orthorhombic ordered CdS0.5Se0.25Te0.25 in Amm2 / PBEsol / calculated smallest direct gap 0.269 eV
rhombohedral ordered AlP0.6As0.4 in R3m, -1.2% biaxial strain in the (0001) plane / WC / calculated band gap 1.1 eV